Simulation summary

* Zr$_{3}$SiO in Cmcm: DFT (LDA) DOS within ~0.2 eV of E$_{F}$ 0.378 states/eV per atom
* TiWO$_{5}$ in Amm2, (010) plane strained biaxially by -3%, remaining dimensions unchanged: DFT-r2SCAN DOS within ~0.2 eV of E$_{F}$ 0.077 states/eV per atom, average in-plane stress (tensile positive) -18.51 GPa
* Hf$_{2}$Ge in I4/mcm, -1.5% uniaxial deformation along [110]: vdW-DF3-opt1 (remark: doubtful) DOS within ~0.2 eV of E$_{F}$ 0.402 states/eV per atom
* L12 TiPd$_{3}$, -2% (111) biaxial strain: HSEsol DOS within ~0.2 eV of E$_{F}$ 0.254 states/eV per atom, mean carrier speed at the Fermi energy 3.879 10⁵ m/s